At the r2SCAN level, VScGe [P4/nmm, no. 129] shows a ⟨V_Bader⟩(Sc) of 11.9 Å³, a ⟨V_Bader⟩(V) of 13.1 Å³ and a ⟨V_Bader⟩(Ge) of 26.1 Å³.
According to r2SCAN, InCuMgLa [F-43m, no. 216] has a wavelength at the reflectance minimum of 480 nm and a R at the reflectance dip of 51 %.
At the r2SCAN level, Al5Pd2Mg [Immm, no. 71] shows a Pd 4d projected DOS at the Fermi level (states/eV per Pd atom) of 0.17 and an Al 3p projected DOS at the Fermi level (states/eV per Al atom) of 0.32.
According to r2SCAN+rVV10 shifted to the HSE06 gap, LaLiNa2Br6 [R3, no. 146] has a direct absorption edge (α = 1 μm⁻¹) of 5.76 eV, a computed excess of the optical onset over the energy gap of 0.19 eV, a direct absorption edge (α = 10 μm⁻¹) of 5.86 eV, a direct absorption coefficient at 589 nm of 0.00 per μm and an ideal solar cell efficiency for a 0.5 μm thick absorber with direct absorption only of 0.0 %.